Computed values

Crystal, Symmetry, System, Method, Formation enthalpy [eV]
MgZnSSe, P3m1, "neutral interstitial magnesium (Mg_i), 36-atom cell, from the pure elements", DFT (PBE), 1.10